[r²SCAN] monoclinic HfO2, S–Y complex (S_O–Y_Hf), q = +3, 3-fold coordinated O site, host O–Hf bond lengths 2.04–2.14 Å: Bader charge on a single O atom at 1.7 Å from the defect centre = -1.23 e, Bader charge on a single O atom at 2.2 Å from the defect centre = -1.38 e, Bader charge on a single O atom at 2.4 Å from the defect centre = -1.33 e, Bader charge on a single Hf atom at 2.6 Å from the defect centre = 2.56 e, Bader charge on a single Hf atom at 2.9 Å from the defect centre = 2.58 e, q_Bader(O) for one atom 3.1 Å from the defect center (lower of 2 distinct values at this distance) = -1.36 e
[r²SCAN] alpha-quartz SiO2 [P3221], S–Zr complex (S_O–Zr_Si), net charge +2 e: Bader charge on a single O atom at 1.5 Å from the defect centre = -1.32 e, mean QTAIM charge q(O) of 2 atoms 2.2 Å from the centre of the defect = -1.38 e, Bader charge on a single Si atom at 2.9 Å from the defect centre = 3.11 e, Bader charge on a single Si atom at 3.1 Å from the defect centre = 3.21 e, Bader charge on a single Si atom at 3.4 Å from the defect centre = 3.22 e, Bader charge on a single O atom at 3.5 Å from the defect centre = -1.61 e
[r²SCAN] hexagonal La2O3 [P-3m1], Ge on La's site next to Y on La's site, charge -3: mean QTAIM charge q(O) of 2 atoms 3.4 Å from the centre of the defect = -1.41 e, Bader charge on a single O atom at 3.6 Å from the defect centre = -1.34 e, Bader charge on a single O atom at 3.8 Å from the defect centre = -1.38 e, Bader charge on a single O atom at 4.0 Å from the defect centre = -1.40 e, Bader charge on a single O atom at 4.1 Å from the defect centre = -1.37 e, Bader charge on a single O atom at 4.5 Å from the defect centre = -1.46 e
[r2SCAN on r2SCAN+rVV10 geometries] OH-terminated m-ZrO2(-111) (4.5 bridging OH nm⁻²), surface O atom (bonded to 3 Zr, and to Zr of the adsorbate; 0.8 Å below the adsorbate-free surface's top heavy atom) beside intact adsorbed Zr(NMe2)4, adsorbed at a surface density of 0.75 × 10¹⁴ per cm² (remark: a bond of the surface opens): ground-state Bader charge of O = -1.36 e, QTAIM charge of O in the presence of the core hole, including the hole's charge = -0.84 e
[r²SCAN] ordered Hf0.5Zr0.5O2 [Pc], Al–La complex (Al_Hf–La_Zr), polar orthorhombic phase, alternating Hf/Zr (001) layers, charge state -2: Bader charge on a single O atom at 1.1 Å from the defect centre = -1.44 e, Bader charge on a single O atom at 1.7 Å from the defect centre = -1.44 e, Bader charge on a single O atom at 2.6 Å from the defect centre = -1.30 e, Bader charge on a single O atom at 2.8 Å from the defect centre = -1.33 e, Bader charge on a single O atom at 3.0 Å from the defect centre = -1.30 e, q_Bader(O) for one atom 3.1 Å from the defect center (lower of 2 distinct values at this distance) = -1.43 e
[r²SCAN] sapphire (Al2O3), Hf–vacancy complex (Hf_Al–V_O), charge -3, atom: O with 2 Al at 1.74 to 1.80 Å and 1 Hf at 2.17 Å, 2.2 Å from the defect: ground-state Bader charge of O = -1.61 e, O Bader charge variation ΔQ with respect to the perfect lattice = 0.06 e
[r2SCAN on r2SCAN+rVV10 geometries] hydroxylated wurtzite ZnO(0001), with 5.6 bridging OH per nm², surface O atom (bonded to 2 Zn, and to Sn of the adsorbate; 0.2 Å above the adsorbate-free surface's top heavy atom) beside the adsorbed product of the step O-H* + Sn(OMe)4 → O-Sn(OMe)3* + MeOH, coverage 0.92 per nm² (remark: the slab has an unscreened polarization field; the product may have lower forms): ground-state Bader charge of O = -1.25 e, QTAIM charge of O in the presence of the core hole, including the hole's charge = -0.78 e